Calculated properties

formula; method; Stark-effect gap shift ΔE_g [meV]
CN|Ge3|CN at +1.5% strain with 20×10¹² electrons per cm²; VASP (PBE, rigid bands); -17